First-principles data

GaInAsBi in P3m1, No. 156, -1% isotropic strain within the (11-20) plane by LDA → strain normal to the (11-20) plane 0.890 %
Sn4C3Ge in P3m1, No. 156, -1.2% isotropic strain within the (11-20) plane by rev-vdW-DF2 → strain normal to the (11-20) plane 1.063 %
ZnCdSeTe in P3m1, +2% biaxial strain in the (11-20) plane by GGA-PBEsol → strain normal to the (11-20) plane -1.841 %
Mn3Ir in P63/mmc, No. 194, -0.8% isotropic strain within the (11-20) plane by GGA-PBEsol → strain normal to the (11-20) plane 0.641 %
In2Ga3AlN6 in P3m1, No. 156, +1.6% isotropic strain within the (11-20) plane by GGA-PBE → strain normal to the (11-20) plane -1.012 %
FeNiTe2 in P-3m1, No. 164, -3.6% isotropic strain within the (11-20) plane by GGA-PBEsol → strain normal to the (11-20) plane 3.311 %
MgSnN2 in P3m1, -1.6% biaxial strain in the (11-20) plane by GGA-PBE → strain normal to the (11-20) plane 1.245 %
PbSiGe2 in P3m1, No. 156, -3% isotropic strain within the (11-20) plane by GGA-PBEsol → strain normal to the (11-20) plane 2.816 %
HfNb2CN2 in P3m1, -1% biaxial strain in the (11-20) plane by r²SCAN → strain normal to the (11-20) plane 0.786 %
hexagonal Na3Sb in P63/mmc, No. 194, +1.2% isotropic strain within the (11-20) plane by GGA-PBEsol → strain normal to the (11-20) plane -0.566 %
SrGeMoO6 in P312, No. 149, -2.25% isotropic strain within the (11-20) plane by GGA-PBE → strain normal to the (11-20) plane 2.006 %
Sn3SiGe4 in P3m1, No. 156, -1% isotropic strain within the (11-20) plane by GGA-PBE → strain normal to the (11-20) plane 1.223 %